compound & symmetry & system & functional & remark & me* [m_0] & measured \\
\hline
SnWO5 & Pmn21 & -3.6% uniaxial strain along [001], other dimensions held & PBEsol & - & 0.73 & - \\
tin(II) selenide & No. 63 & -0.5% uniaxial strain along [100] & optB88-vdW & - & 0.23 & - \\
glaserite-type K1.5Na0.5SeO4 & No. 164 & +3% uniaxial strain along [1-100], other dimensions held & SCAN & - & 0.56 & - \\
Pb4Zr2Sb2O13 & No. 44 & -1.2% uniaxial strain along [100] & PBEsol & - & 0.35 & - \\
W2S3Te & Pmc21 & -3.6% uniaxial strain along [100] & PBE+D3(BJ) & doubtful & 0.47 & - \\
palladium thiophosphate & No. 164 & -1.5% biaxial strain in the (0001) plane & PBE+D3(BJ) & - & 1.05 & - \\
Sr2HfPbO6 & Amm2 & - & PBE & - & 0.25 & - \\
Ge2In2O5 & No. 164 & - & rev-vdW-DF2 & - & 0.18 & - \\
ordered Hf0.25Ti0.75S2 & No. 8 & - & PBE+U & - & 0.94 & - \\
BaAl2TiO6 & R32 & - & PBEsol & - & 1.03 & - \\
rock-salt potassium bromide & - & - & PBE+D3 & - & 0.39 & electron mass 0.7 m_e (polaron mass, low temperature, cyclotron resonance) \\
InGaAl2O6 & Cm & -0.5% biaxial strain in the (001) plane & LDA & - & 0.30 & - \\